Calculated properties

Formula	Space group	Case	Method	Remark	Result
SnGe7C4	P3m1	-0.5% strain applied along the [11-20] axis	PET-MAD-S 1.6 (machine-learned potential)	-	V/N 16 Å3/atom
YSi2TaO8	I-4m2	-	SG4	-	V/N 11 Å3/atom
HgZn4Se3Te2	R3m	-	DFT (r2SCAN)	without LO-TO splitting	highest Γ-point phonon frequency 230 1/cm
K2NaTa3O9	P-3m1	-	r²SCAN+D3(BJ)-ATM	doubtful	hole effective mass (harmonic mean over directions) 1.511 m_0
La3Sr3P3TeSe2	Cm	-	MS0	doubtful	CBM effective mass 0.41 m_0
InAgPdCo	Pmmm	-	MACE-MPA-0 (machine-learned potential)	-	Hill-averaged shear modulus GH 43.75 GPa; polycrystalline Young's modulus (Hill) 116.5 GPa; Hill-averaged Poisson ratio 0.332; longitudinal sound velocity vl (polycrystalline) 4.189 km/s; shear sound speed (polycrystalline) 2.101 km/s; Debye temperature ΘD from the average sound velocity 277.0 K
PdV2SrS8	P-3	-	hybrid DFT (HSE06)	-	CBM effective mass 0.73 m_0
CoTa4Si	I422	-0.8% strain applied along the [110] axis	SG4	-	density of states N(E) averaged over approximately EF ± 0.2 eV 0.882 states/eV per atom; strain-induced change in total energy 0.955 meV atom⁻¹; uniaxial normal stress (compression negative) -2.531 GPa